First-principles data

Compound & Functional & Remark & Result \\
\hline
cubic PtSn$_2$(110)/tetragonal TaO$_2$(101) interface, lattice match 3 & r2SCAN+rVV10 & - & work of separation 1.26 J/m²; shortest distance across 2.43 Å; contact potential 1.01 eV \\
Pm-3n W(110) on R-3c Al2O3(01-12) & r2SCAN+rVV10 & this method failed a lab check: work of separation & work of separation 2.00 J/m² \\
I41/amd ThCl4(100) on P-62m CaP(10-10) & r2SCAN+rVV10 & - & work of separation 0.530 J/m²; shortest distance across 2.70 Å; interface dipole 1.47 eV \\
tetragonal Zr$_5$Te$_4$(100)/tetragonal RuO$_2$(100) interface & r2SCAN+rVV10 & - & work of separation 3.10 J/m²; shortest distance across 1.93 Å; contact potential -2.33 eV \\
R-3c Fe2O3(10-11) on Pca21 HfO2(100) & r2SCAN+rVV10 & - & work of separation 1.98 J/m²; shortest distance across 1.92 Å; interface dipole -0.427 eV \\
P63mc GaN(11-20) on F-43m BeTe(110) & r2SCAN+rVV10 & - & work of separation 0.951 J/m²; shortest distance across 1.58 Å; interface dipole 0.0364 eV \\
P63/mmc Zr(10-11) on Fm-3m LaSe(100) & r2SCAN+rVV10 & - & work of separation 1.83 J/m²; shortest distance across 2.73 Å; contact potential 1.67 eV \\
tetragonal Sn(101)/hexagonal Mo$_2$GaC(10$\bar{1}$0) interface, lattice match 2 & r2SCAN+rVV10 & - & work of separation 1.47 J/m²; shortest distance across 2.38 Å; contact potential -0.167 eV \\